{"formula": "CaCuGa2", "sg": "Cmcm", "xc": "r²SCAN", "Ca-3d N(EF) per eV per Ca atom": 0.29, "Cu-3d N(EF) per eV per Cu atom": 0.069, "Ga-4s N(EF) per eV per Ga atom": 0.048, "Ga-4p N(EF) per eV per Ga atom": 0.28}
{"formula": "Ni₄MnLa", "sg": "Cmmm, no. 65", "xc": "r²SCAN", "La-5d N(EF) per eV per La atom": 0.50, "La-4f N(EF) per eV per La atom": 0.053, "Mn-3d N(EF) per eV per Mn atom": 0.39, "Ni-3d N(EF) per eV per Ni atom": 0.49}
{"formula": "Ag₅MgSc₆", "sg": "Immm, no. 71", "xc": "r²SCAN", "Sc-3d N(EF) per eV per Sc atom": 0.94, "Ag-4d N(EF) per eV per Ag atom": 0.061}
{"formula": "Y5CuAu4", "sg": "P4/mmm", "xc": "r²SCAN", "Y-4d N(EF) per eV per Y atom": 0.63, "Cu-3d N(EF) per eV per Cu atom": 0.096, "Au-5d N(EF) per eV per Au atom": 0.073}
{"formula": "Ba2CuP2", "sg": "C2/m", "xc": "r2SCAN+rVV10", "Ba-5d N(EF) per eV per Ba atom": 0.026, "Cu-3d N(EF) per eV per Cu atom": 0.012, "P-3p N(EF) per eV per P atom": 0.021}
{"formula": "Ag₂Ba₃", "sg": "I4/mmm, no. 139", "xc": "r2SCAN+rVV10", "Ba-5d N(EF) per eV per Ba atom": 1.16, "Ag-4d N(EF) per eV per Ag atom": 0.034}
{"formula": "BaMgAgSb2", "sg": "I-4m2", "xc": "r2SCAN+rVV10", "Ba-5d N(EF) per eV per Ba atom": 0.22, "Ag-4d N(EF) per eV per Ag atom": 0.10, "Sb-5s N(EF) per eV per Sb atom": 0.026, "Sb-5p N(EF) per eV per Sb atom": 0.66}
{"formula": "ZnCo₂Sc₂", "sg": "C2/c, no. 15", "xc": "r²SCAN", "Sc-3d N(EF) per eV per Sc atom": 0.49, "Co-3d N(EF) per eV per Co atom": 0.51, "Zn-3d N(EF) per eV per Zn atom": 0.011}
{"formula": "PdTiSi", "sg": "Pnma, no. 62", "xc": "r²SCAN", "Ti-3d N(EF) per eV per Ti atom": 0.28, "Pd-4d N(EF) per eV per Pd atom": 0.054, "Si-3p N(EF) per eV per Si atom": 0.046}
{"formula": "SnLa₄Se₂S", "sg": "Imma, no. 74", "xc": "r2SCAN+rVV10", "La-5d N(EF) per eV per La atom": 0.56, "La-4f N(EF) per eV per La atom": 0.12, "Sn-5s N(EF) per eV per Sn atom": 0.001, "Sn-5p N(EF) per eV per Sn atom": 0.18, "Se-4p N(EF) per eV per Se atom": 0.058, "S-3p N(EF) per eV per S atom": 0.040}
{"formula": "ZnCaSi", "sg": "Pnma, no. 62", "xc": "r²SCAN", "Ca-3d N(EF) per eV per Ca atom": 0.14, "Zn-3d N(EF) per eV per Zn atom": 0.005, "Si-3p N(EF) per eV per Si atom": 0.14}
{"formula": "BiNi₂La₅", "sg": "I4/mcm, no. 140", "xc": "r²SCAN", "La-5d N(EF) per eV per La atom": 0.95, "La-4f N(EF) per eV per La atom": 0.10, "Ni-3d N(EF) per eV per Ni atom": 0.31, "Bi-6s N(EF) per eV per Bi atom": 0.032, "Bi-6p N(EF) per eV per Bi atom": 0.20}
{"formula": "Ba8Sc", "sg": "I4/mmm", "xc": "r²SCAN", "Ba-5d N(EF) per eV per Ba atom": 0.86, "Sc-3d N(EF) per eV per Sc atom": 0.93}
{"formula": "Al₃IrRhNiZr₃", "sg": "P6̄, no. 174", "xc": "r²SCAN", "Zr-4d N(EF) per eV per Zr atom": 0.52, "Ni-3d N(EF) per eV per Ni atom": 0.33, "Rh-4d N(EF) per eV per Rh atom": 0.38, "Ir-5d N(EF) per eV per Ir atom": 0.39, "Al-3p N(EF) per eV per Al atom": 0.33}
{"formula": "Pt₃Pd₂Ni", "sg": "C2/c, no. 15", "xc": "r²SCAN", "Ni-3d N(EF) per eV per Ni atom": 0.85, "Pd-4d N(EF) per eV per Pd atom": 0.93, "Pt-5d N(EF) per eV per Pt atom": 1.11}
{"formula": "SnGaSr₂Te₅", "sg": "Cmc2₁, no. 36", "xc": "r2SCAN+rVV10", "Sr-4d N(EF) per eV per Sr atom": 0.10, "Ga-4s N(EF) per eV per Ga atom": 0.078, "Ga-4p N(EF) per eV per Ga atom": 0.084, "Sn-5s N(EF) per eV per Sn atom": 0.63, "Sn-5p N(EF) per eV per Sn atom": 0.15, "Te-5s N(EF) per eV per Te atom": 0.009}
{"formula": "Sn₂Ru₂La₃", "sg": "Immm, no. 71", "xc": "r²SCAN", "La-5d N(EF) per eV per La atom": 0.54, "La-4f N(EF) per eV per La atom": 0.10, "Ru-4d N(EF) per eV per Ru atom": 0.78, "Sn-5s N(EF) per eV per Sn atom": 0.012, "Sn-5p N(EF) per eV per Sn atom": 0.46}
{"formula": "Zr₅HfP₆", "sg": "C2/m, no. 12", "xc": "r²SCAN", "Hf-5d N(EF) per eV per Hf atom": 0.55, "Zr-4d N(EF) per eV per Zr atom": 0.74, "P-3p N(EF) per eV per P atom": 0.11}
{"formula": "Al₉RhBa", "sg": "P6₃/mmc, no. 194", "xc": "r²SCAN", "Ba-5d N(EF) per eV per Ba atom": 0.37, "Rh-4d N(EF) per eV per Rh atom": 0.22, "Al-3p N(EF) per eV per Al atom": 0.28}
{"formula": "PtNiSr₂", "sg": "R3m, no. 160", "xc": "r2SCAN+rVV10", "Sr-4d N(EF) per eV per Sr atom": 0.33, "Ni-3d N(EF) per eV per Ni atom": 0.29, "Pt-5d N(EF) per eV per Pt atom": 0.12}
{"formula": "Pt₂Y₃Si₂", "sg": "Cmcm, no. 63", "xc": "r²SCAN", "Y-4d N(EF) per eV per Y atom": 0.72, "Pt-5d N(EF) per eV per Pt atom": 0.25, "Si-3p N(EF) per eV per Si atom": 0.33}
{"formula": "CuAl", "sg": "Pmma", "xc": "r²SCAN", "Cu-3d N(EF) per eV per Cu atom": 0.051, "Al-3p N(EF) per eV per Al atom": 0.12}
{"formula": "AmAg₃S₃", "sg": "R3̄, no. 148", "xc": "r²SCAN", "Ag-4d N(EF) per eV per Ag atom": 0.067, "Am-6d N(EF) per eV per Am atom": 0.040, "Am-5f N(EF) per eV per Am atom": 1.96, "S-3p N(EF) per eV per S atom": 0.26}
{"formula": "Co₄Ba₃Ge₄", "sg": "I4̄3m, no. 217", "xc": "r²SCAN", "Ba-5d N(EF) per eV per Ba atom": 0.23, "Co-3d N(EF) per eV per Co atom": 0.72, "Ge-4s N(EF) per eV per Ge atom": 0.027, "Ge-4p N(EF) per eV per Ge atom": 0.24}